First-principles data

When the protonolysis reaction GaH₂F(g) + H₂(g) → GaH₃(g) + HF(g) is calculated with r2SCAN-D4//ωB97X-D3(BJ), the 298 K reaction enthalpy is 99.1 kJ mol⁻¹. We ran PW6B95-D3(BJ)//ωB97X-D3(BJ) on the protonolysis reaction Al(CH₃)₂Cl(g) + H₂O₂(g) → Al(CH₃)(OOH)Cl(g) + CH₄(g) and found that its 298 K reaction enthalpy is -153.4 kJ mol⁻¹. We ran ωB97M-V//ωB97X-D3(BJ) on the gas-phase protolysis WBr5 + (CH3)2NNH2 → W(CH3N(CH3)NH)Br4 + HBr (remark: this method missed its lab check on transition metals' reaction enthalpies; strong spin-orbit coupling is left out) and found that its 298 K reaction enthalpy is -72.4 kJ mol⁻¹, its Gibbs free energy of the products relative to the reactants at 100 °C and 1 bar is -59.3 kJ mol⁻¹, its Gibbs free energy of the products relative to the reactants at 200 °C and 1 bar is -55.9 kJ mol⁻¹, its Gibbs free energy of the products relative to the reactants at 300 °C and 1 bar is -52.8 kJ mol⁻¹ and its Gibbs free energy of the products relative to the reactants at 400 °C and 1 bar is -49.8 kJ mol⁻¹. We ran ωB97M-V//ωB97X-D3(BJ) on the gas-phase reaction Hf(CH3O)3Cp + SiH(OSiH3)3 → Hf(Si(OSiH3)3)(CH3O)3 + CpH (second reactant: a molecular model of a hydride; surface modeled: silica) (remark: not checked against measurements) and found that its 298 K reaction enthalpy is 179.3 kJ mol⁻¹, its Gibbs free energy of the products relative to the reactants at 100 °C and 1 bar is 177.0 kJ mol⁻¹, its Gibbs free energy of the products relative to the reactants at 200 °C and 1 bar is 176.6 kJ mol⁻¹, its Gibbs free energy of the products relative to the reactants at 300 °C and 1 bar is 176.3 kJ mol⁻¹ and its Gibbs free energy of the products relative to the reactants at 400 °C and 1 bar is 176.0 kJ mol⁻¹. We ran ωB97M-V//ωB97X-D3(BJ) on the gas-phase ligand exchange WF6 + In(CH3)3 → W(CH3)F5 + In(CH3)2F (remark: not checked against measurements) and found that its 298 K reaction enthalpy is 52.4 kJ mol⁻¹, its Gibbs free energy of the products relative to the reactants at 100 °C and 1 bar is 44.8 kJ mol⁻¹, its Gibbs free energy of the products relative to the reactants at 200 °C and 1 bar is 42.7 kJ mol⁻¹, its Gibbs free energy of the products relative to the reactants at 300 °C and 1 bar is 40.7 kJ mol⁻¹ and its Gibbs free energy of the products relative to the reactants at 400 °C and 1 bar is 38.7 kJ mol⁻¹. We ran CCSD(T)//ωB97X-D3(BJ) on the ligand-exchange pathway from Pt(CH₂CHCH₂)₂ + Ga(CH₃)₃ to Pt(CH₂CHCH₂)(CH₃) + Ga(CH₂CHCH₂)(CH₃)₂ in the gas phase (remark: not checked against measurements) and found that its 298 K reaction enthalpy is 125.0 kJ mol⁻¹. When the gas-phase abstraction Sc(N(CH3)2)3 + Cl → Sc(CH3NCH2)(N(CH3)2)2 + HCl is calculated with r2SCAN-D4//ωB97X-D3(BJ) (remark: the same calculation in ωB97M-V missed its lab check on transition metals' reaction enthalpies), the 298 K reaction enthalpy is -104.9 kJ mol⁻¹. When the vapor-phase conversion of Rh(CH₂CHCH₂)(CO)₂ into RhH(CH₂CHCH₂)(PH₂)(CO)₂ via PH₃ oxidative addition is calculated with PBE0-D3(BJ)//ωB97X-D3(BJ) (remark: the same calculation in ωB97M-V missed its lab check on transition metals' reaction enthalpies; a species has a lower, rearranged form), the 298 K reaction enthalpy is 17.6 kJ mol⁻¹. We ran CCSD(T)//ωB97X-D3(BJ) on the ZrF₃ + GeH₃F abstraction channel of the gas-phase ZrF₄ + GeH₃ reaction (remark: the same calculation in ωB97M-V missed its lab check on transition metals' reaction enthalpies) and found that its 298 K reaction enthalpy is 123.5 kJ mol⁻¹. We ran PBE0-D3(BJ)//ωB97X-D3(BJ) on the gas-phase protolysis Rh(acac)(cod) + (CH3)2NNH2 → Rh(CH3N(CH3)NH)(cod) + Hacac (Hacac: acetylacetone (enol), acac: acetylacetonate, cod: 1,5-cyclooctadiene) (remark: the same calculation in ωB97M-V missed its lab check on transition metals' reaction enthalpies) and found that its 298 K reaction enthalpy is 87.0 kJ mol⁻¹. When the gas-phase oxidative addition WCp2 + H2S → WHCp2(SH) is calculated with ωB97M-V//ωB97X-D3(BJ) (remark: this method missed its lab check on transition metals' reaction enthalpies; strong spin-orbit coupling is left out), the 298 K reaction enthalpy is -187.1 kJ mol⁻¹, the Gibbs free energy of the products relative to the reactants at 100 °C and 1 bar is -123.3 kJ mol⁻¹, the Gibbs free energy of the products relative to the reactants at 200 °C and 1 bar is -106.5 kJ mol⁻¹, the Gibbs free energy of the products relative to the reactants at 300 °C and 1 bar is -89.9 kJ mol⁻¹ and the Gibbs free energy of the products relative to the reactants at 400 °C and 1 bar is -73.4 kJ mol⁻¹. When the gas-phase abstraction Rh(EtCp)(cod) + CH3 → Rh(cyclo[C(CHCH3)CHCHCHCH])(cod) + CH4 (cod: 1,5-cyclooctadiene) is calculated with PBE0-D3(BJ)//ωB97X-D3(BJ) (remark: the same calculation in ωB97M-V missed its lab check on transition metals' reaction enthalpies), the 298 K reaction enthalpy is -73.2 kJ mol⁻¹.